r2SCAN gives Co2GaGe (Fm-3m, #225) a bulk modulus B0 of 183 GPa.
r2SCAN predicts that Zr5CdPb3 (P63/mcm, #193) has a bulk modulus B0 of 105 GPa.
r2SCAN+rVV10 predicts that NaLi3(NH2)4 (I-4, #82) has a bulk modulus B0 of 24 GPa.
LDA predicts that NaPd3H2 (Cmmm) has a bulk modulus B0 of 141 GPa.
r2SCAN predicts that gamma2-Mn5Al8 has a bulk modulus B0 of 87 GPa.
r2SCAN gives AuGa2 (Fm-3m) a bulk modulus B0 of 87 GPa.
r2SCAN predicts that Sc3NiC4 (Immm, #71) has a bulk modulus B0 of 185 GPa.
r2SCAN predicts that ilmenite-type calcium tin oxide has a bulk modulus B0 of 138 GPa. When CaSnO3 (Pnma) is measured, the bulk modulus is 163 GPa.
r2SCAN predicts that Nb4CrSi3 (I4/mcm, #140) has a bulk modulus B0 of 187 GPa.
r2SCAN predicts that FeB-type thorium monosilicide has a bulk modulus B0 of 99 GPa.
r2SCAN+U gives BaGd2NiO5 (Immm, #71) a bulk modulus B0 of 139 GPa.
r2SCAN+U predicts that K3NaFe2O8 (P-3m1, #164) has a bulk modulus B0 of 35 GPa.
r2SCAN+rVV10 predicts that MgGaAlTe4 (I-4) has a bulk modulus B0 of 32 GPa.
r2SCAN+rVV10 gives LiAg4F5 (I4, #79) a bulk modulus B0 of 73 GPa.
r2SCAN predicts that YTiSi (P4/nmm, #129) has a bulk modulus B0 of 93 GPa.
r2SCAN gives NiRhAl2 (Fm-3m, #225) a bulk modulus B0 of 193 GPa.